DFT-r2SCAN predicts that the lutetium copper strontium selenide LuCuSrSe₃ in Cmcm, orthorhombic has a formation energy of -1.76 eV per atom.
DFT-PBEsol predicts that Mn2IrSi in F-43m has an elastic Debye temperature of 452.3 K.
SOGGA predicts that a film with its surfaces parallel to the (100) planes of intermetallic BaIn₃Bi (about 7 Å thick, with Al for the outermost In) has a work function of 3.41 eV.
DFT-PBEsol gives intermetallic ScTi₃Co₁₆Au₄ in P4̄3m, cubic a net magnetic moment of 0.80 μB per atom.